First-principles data

NbRuCoPt (Pmmm), +1.5% biaxial strain in the (001) plane
functional: HSE06
theoretical band gap: 0.00 eV

BaPbAu2As2 (#164)
functional: r2SCAN
density: 9.640 g/cm³
mean distance to the nearest neighbour: 2.842 Å
lattice constant a: 4.489 Å
lattice constant c: 8.766 Å
mean distance from the Pb site to its 12 nearest neighbours: 3.310 Å

MgIn2Se2Te2 (#5)
functional: HSE03
theoretical smallest direct gap: 1.696 eV

InSc2BSb4 (#115)
functional: MS-PBEl
remark: doubtful: it includes the strain energy of another functional's geometry
formation energy: 0.09 eV/atom

C3H3BrN2S3 (#11), -1.5% biaxial strain in the (001) plane
functional: PET-OMat-S+D3(BJ) (machine-learned potential)
energy relative to the unstrained cell: 0.490 meV/atom
mean in-plane stress, positive in tension: -0.320 GPa

TiPt7 (#139)
functional: MACE-MPA-0 (machine-learned potential)
formation energy: -0.48 eV/atom

Hf2FeCu (#123)
functional: PBEsol
remark: without LO-TO splitting
highest zone-center phonon: 199 cm-1

Al6Si5 (#167), +2% uniaxial strain along [0001]
functional: r2SCAN
volume: 19.4 Å³/atom